At the r²SCAN level, an O atom (bonded to 3 In; 2.18 Å from the defect) at interstitial H (charge +1; as a hydroxyl; nearest metals Ga at 2.4 Å, In at 2.6 Å, Ga at 2.6 Å, In at 2.9 Å and In at 2.9 Å) in amorphous In-Ga-Zn oxide (In:Ga:Zn = 3:1:1) (remark: such values missed their lab check; a learned potential made the glass) shows a ¹⁷O quadrupole coupling C_Q (eQV_zz/h) of 3.62 MHz and a η (EFG) of 0.32.

According to r²SCAN, an O atom (bonded to 1 In, 1 Ga and 2 Zn at 1.91 to 2.17 Å) in amorphous phase of In-Ga-Zn-O with 2:1:3 cation stoichiometry (no defects, quench #3) (remark: such values missed their lab check; a learned potential made the glass; the sign means little, as η is near 1) has a ¹⁷O quadrupole coupling C_Q (eQV_zz/h) of -2.53 MHz and a η (EFG) of 0.95.